First-principles data

KRhF6 (R-3); r2SCAN and HSE06; ε<sub>s</sub>: 5.7
CIPS (CuInP<sub>2</sub>S<sub>6</sub>) (Cc); r2SCAN and r2SCAN+rVV10; ε<sub>s</sub>: 9.8